crystal  symmetry  case  expt.  method  result
rutile ruthenium(IV) oxide  -  uniaxial [001] strain of +1%, laterally clamped  unstrained RuO2 (rutile, P42/mnm): band gap = 0 eV (metallic, no gap)  DFT-PBEsol  theoretical band gap Eg 0.00 eV
gallium aluminum nitride (GaAlN₂)  R3̄m  with the lattice vectors of InAlN₂  -  DFT-r2SCAN  hole effective mass mh* harmonically averaged over directions 0.861 m_0
PtTe2  P-3m1  -  -  DFT-PBEsol  θD from elastic constants 223.9 K
Ta-Mo compound Ta₂Mo₃  R3̄m  -  -  DFT-PBE  density of electronic states g(E) within roughly 0.2 eV on either side of the Fermi level 0.479 states/eV per atom
AuCu3-type Pd₃La  -  ε_biax = -2.4% in the (001) plane  -  DFT-r2SCAN  lowest zone-center optical phonon frequency (negative if imaginary) 89.15 cm⁻¹
marcasite FeS2  Pnnm  -  -  GLLB-SC  theoretical min. direct gap 2.210 eV
lutetium gold germanide (LuAuGe)  P6₃mc  at 4 GPa  -  DFT-PBEsol  orientationally averaged unscreened plasma frequency 1.854 eV; basal-plane Drude plasma energy ħω_p 2.030 eV; free-carrier plasma energy in the c direction 1.438 eV; direction-averaged resistivity scaling figure of merit (ρ0λ) 70.10 10⁻¹⁶ Ω m²; in-plane ρλ product 60.88 10⁻¹⁶ Ω m²; out-of-plane (c-axis) ρλ product 100.5 10⁻¹⁶ Ω m²
2H-SiC  P63mc  +2.4% uniaxial strain along [0001], other dimensions held  unstrained SiC (2H, P63mc): band gap = 3.2 eV  PBE0@PBE  theoretical band gap Eg 3.69 eV
barium gallium tin hydride (BaGaSnH)  P3m1  -  -  DFT-PBEsol  ΔEf -0.57 eV atom⁻¹
Pt5AlP  P4/mmm  -  -  PET-OMAD-S (machine-learned potential)  second-order elastic constant C44 70.33 GPa; VRH Poisson's ratio 0.348; aggregate compressional wave velocity VP 4.487 km/s; polycrystalline shear wave velocity 2.167 km/s; θD from elastic constants 295.7 K
TaWMoP3  P3m1  -  -  DFT-PBEsol  intrinsic resistivity at 300 K 17.7 μΩ cm
B2 CdSc  -  -  -  DFT (LDA)  θD from elastic constants 295.9 K